First-principles data

[r2SCAN] Cu (Fm-3m), Si-Si pair (Si on Cu's site), 108-site supercell, 2.72 Å apart, on lattice sites 2.53 Å apart, sharing 4 host neighbours: change in relaxation volume upon pair formation = 0.3 Å^3, maximum host-atom displacement = 0.04 Å, partial charge on silicon from Bader analysis = 0.11 e, d_min(Si-Cu) = 2.45 Å, off-center displacement of Si = 0.10 Å
[r2SCAN] Ru (ruthenium) (#194), complex formed by two interstitial oxygen atoms, supercell: 96 sites, separation: 3.10 Å, shared host neighbors: none, Ru neighbors of each O: 4: change in relaxation volume upon pair formation = -0.2 Å^3, maximum host-atom displacement = 0.40 Å, partial charge on oxygen from Bader analysis = -0.97 e, d_min(O-Ru) = 1.88 Å
[r2SCAN] Ir (iridium) (#225), pair formed by an off-center O_Ir substitutional defect and an interstitial C atom, pair at 1.25 Å in a cell of 108 lattice sites, bridged by 3 host atoms, 3 Ir in the first shell of C, 12 in that of O: change in relaxation volume upon pair formation = -4.4 Å^3, maximum host-atom displacement = 0.06 Å, partial charge on carbon from Bader analysis = 0.54 e, d_min(C-Ir) = 2.00 Å, partial charge on oxygen from Bader analysis = -1.16 e, d_min(O-Ir) = 2.57 Å
[r2SCAN] Mo (molybdenum) (#229), complex formed by two interstitial carbon atoms, supercell: 108 sites, separation: 1.48 Å, shared host neighbors: none, Mo neighbors of each C: 4: change in relaxation volume upon pair formation = 0.6 Å^3, maximum host-atom displacement = 0.38 Å, C QTAIM charge (lower of 2 unique values) = -1.08 e, higher of the 2 distinct C Bader charges = -1.07 e, d_min(C-Mo) = 1.96 Å
[r2SCAN] Al (aluminum) (#225), substitutional-interstitial Mo-H pair (Mo on the Al site), supercell of 108 sites, pair distance 3.40 Å, 2 shared host neighbours, H with 4 neighbouring Al: change in relaxation volume upon pair formation = -0.2 Å^3, maximum host-atom displacement = 0.14 Å, partial charge on molybdenum from Bader analysis = -1.98 e, d_min(Mo-Al) = 2.76 Å, off-center displacement of Mo = 0.01 Å, partial charge on hydrogen from Bader analysis = -1.16 e
[r2SCAN] Ag (Fm-3m), Ga-In pair (Ga on Ag's site and In on Ag's site), 108-site supercell, 5.04 Å apart, on lattice sites 5.03 Å apart, sharing 2 host neighbours: change in relaxation volume upon pair formation = 0.8 Å^3, maximum host-atom displacement = 0.04 Å, partial charge on gallium from Bader analysis = 0.27 e, d_min(Ga-Ag) = 2.86 Å, off-center displacement of Ga = 0.03 Å, partial charge on indium from Bader analysis = 0.46 e
[r2SCAN] CuAl2 (copper dialuminide) (#140), pair of substitutional titanium atoms on the Al sublattice, θ phase structure, 96-site supercell, 5.04 Å apart, on lattice sites 4.74 Å apart, sharing 1 host neighbour: change in relaxation volume upon pair formation = 0.1 Å^3, maximum host-atom displacement = 0.21 Å, partial charge on titanium from Bader analysis = 1.12 e, d_min(Ti-Cu) = 2.66 Å, off-center displacement of Ti = 0.22 Å
[r2SCAN] NiSi (nickel monosilicide) (#62), pair of substitutional platinum atoms on the Ni sublattice, structure type: MnP, supercell: 96 sites, pair distance: 3.88 Å, site-to-site distance: 3.85 Å, shared host neighbors: 2: change in relaxation volume upon pair formation = 0.4 Å^3, maximum host-atom displacement = 0.13 Å, partial charge on platinum from Bader analysis = -1.64 e, d_min(Pt-Si) = 2.36 Å, off-center displacement of Pt = 0.03 Å
[r2SCAN] Rh (rhodium metal) (#225), pair of substitutional aluminum atoms on the Rh sublattice, 108-site supercell, pair separation 4.66 Å, lattice-site separation 4.66 Å, 2 common host neighbors: change in relaxation volume upon pair formation = 0.0 Å^3, maximum host-atom displacement = 0.02 Å, partial charge on aluminum from Bader analysis = 2.06 e, d_min(Al-Rh) = 2.67 Å, off-center displacement of Al = 0.00 Å